{"formula": "low-density a-InGaZnO₄ (ρ = 4.75 g/cm³)", "case": "In atom (bonded to 5 O at 2.05 to 2.39 Å), defect-free, melt-quenched sample 7", "xc": "HSE06 on r2SCAN geometries", "remark": "such values missed their lab check, which had only other elements; a learned potential made the glass", "¹¹⁵In quadrupolar coupling constant C_Q [MHz]": -171}